First-principles data

Task: estimate the r²SCAN+rVV10 result for monoclinic (P21/c) Hf0.75Zr0.25O2 with Si on 6.25% of the cation sites (stress-free, one quasi-random Hf23Zr7Si2O64 cell).
Answer: effective number of nearest neighbors of Si 4.4, mean interatomic distance from Si to its bonded neighbors 1.722 angstrom, effective number of nearest neighbors of Hf 6.5, mean interatomic distance from Hf to its bonded neighbors 2.114 angstrom, effective number of nearest neighbors of Zr 6.6 and mean interatomic distance from Zr to its bonded neighbors 2.133 angstrom